| Formula | Symmetry | Theory | Remark | Result |
|---|---|---|---|---|
| Sr2Cd2SbAsF2 | Pmma | DFT-r2SCAN | - | average volume per atom 22.5 Å³ per atom |
| ZnO/CdZnO (25% Cd) heterojunction, strained to Cd0.125Zn0.875O (0001) | - | HSE06 + spin-orbit coupling | this method failed a lab check: barrier for holes | valence band offset (first layer relative to the second layer) -0.0948 eV |